MnFe6Al3 (space group P2_1/m, #11), (10-2) surface plane / BEEF-vdW, on RPBE's structures / O adsorption energy (BEEF-vdW): -0.92 eV
NdTaO4 (space group P21/c), O vacancy / the study of a defect (r²SCAN, against HSE06's band edges) / formation energy of V_O at midgap in the O-poor limit: -1.21 eV
LiBiS2 (space group Cmme) / r²SCAN+rVV10 / mean atomic volume: 21 Å³/atom
CsPaO3 (space group P6_3/mmc, #194) / DFT (r2SCAN) / shear elastic modulus: 38 GPa / modulus of elasticity: 102 GPa
ordered Co3Ge0.5Si0.5 (space group Pmmn, #59), double counting: fixed, kelvin: 600 / r²SCAN+DMFT at 600 K with a fixed double counting, paramagnetic / DMFT gap in the paramagnetic phase: 0.0 eV
B3AsP2 (space group P3m1, #156) / DFT (r2SCAN) / crystal density: 3.80 g/cc / decomposition energy (negative if stable): 43 meV per atom / E_coh per atom: 5.03 eV per atom
Mg6Hf9N16 (space group I-42m) / hybrid DFT (HSE06) / crystal density: 9.11 g/cc / decomposition energy (negative if stable): 20 meV per atom
Ti4N3 (space group C2/m, #12) / DFT (r2SCAN) / formation energy: -1.8 eV per atom
Hf4Ta2Sn3C4 (space group P6_3/mmc, #194), (0001) surface plane / DFT (r2SCAN) / vacuum work function: 5.1 eV
TbCrSi (space group Pnma, #62) / DFT (r2SCAN) / energy cost of the most favourable interchange of two atoms of different species: 2.33 eV
Y4InTe3 (space group Pm-3m, #221) / DFT (r2SCAN) / bulk modulus K: 62 GPa
B20 CoSi, compare: mixture / RPBE against the same mixture relaxed again / RPBE formation energy with respect to the mixture of competing phases: -128 meV per atom
Ti19N20 (space group I4/m, #87) / DFT (r2SCAN) / formation energy: -1.9 eV per atom
K2Sc6Se3S6 (space group P-31m, #162) / DFT (r2SCAN) / formation energy: -2.0 eV per atom
Cd2Si2SbAs3 (space group C2) / HSE06 with spin-orbit coupling / CB-edge spin splitting Δc from HSE06: 0.000 meV / linear spin-splitting coefficient at the conduction band minimum (HSE06): 0.11 eV Å / HSE06 Rashba fraction of the CBM spin texture: 51 % / HSE06 single-axis weight of the spin polarisation at the bottom of the conduction band: 72 % / overall uniaxial spin fraction at the conduction band minimum in HSE06: 72 % / valley splitting at the valence band maximum (HSE06): 0.000 meV
ZrRu2 (space group Fd-3m, #227) / DFT (r2SCAN) (remark: the magnetic order is undecided) / net magnetization: 0.0 μB per atom
NaTl4Nb3O14 (space group R-3m, #166) / DFT (r2SCAN) / mean atomic volume: 13 Å³/atom
TiFe4Co4 (space group I4/mmm, #139), (301) surface plane / DFT (r2SCAN) / surface energy per unit area: 2.5 J/m²
Ca7Zn16GeSb16 (space group C2/m, #12), (001) surface plane / DFT (r2SCAN) / valence band maximum below the vacuum level: 4.6 eV
Er2Ti2O7 pyrochlore / hybrid DFT (HSE06) (remark: 4f moments left out) / net magnetization: 0.0 μB per atom
K29Li3Si32 (space group R-3, #148) / r²SCAN+rVV10 / mean atomic volume: 30 Å³/atom
Y5Ag2Bi (space group I4/mcm, #140) / DFT (PBEsol) / shear elastic modulus: 23 GPa / modulus of elasticity: 62 GPa
Li9Cu7Te8 (space group F-43m) / r²SCAN+rVV10 / mean atomic volume: 19 Å³/atom
YZr11N16 (space group Pm) / DFT (r2SCAN) / mean atomic volume: 13 Å³/atom
Cs2GeCl4 (space group C2/m), (001) surface / r²SCAN+rVV10 / surface energy per unit area: 0.2 J/m²
BaHfP2 (space group R-3m, #166) / hybrid DFT (HSE06) / formation energy: -1.3 eV per atom
CdZn3Sb2N6 (space group P2_1, #4), (100) surface plane / r²SCAN+rVV10 / surface energy per unit area: 1.5 J/m²
K2AlICl4 (space group Pbcm) / hybrid DFT (HSE06) / calculated VBM–CBM gap: 4.2 eV
AlSb (space group P6_3mc, #186) / hybrid DFT (HSE06) / calculated VBM–CBM gap: 1.7 eV [experiment: AlSb (zincblende, F-43m): band gap 1.62 eV]
AgZn2GaSe4 (space group I-42m, #121) / DFT (r2SCAN) / net magnetization: 0.0 μB per atom
Ti3CuO (space group Cmcm) / DFT (r2SCAN) / formation energy: -1.2 eV per atom
BiScO4 (space group Cmmm) / r²SCAN+rVV10 / net magnetization: 0.0 μB per atom